Crystal; Symmetry; Case; Theory; Remark; Surface energy [J m⁻²]
LaOs2Si2; I4/mmm; (100) facet, 8.4 Å film; BLYP; doubtful: it includes the strain energy of another functional's geometry; 1.51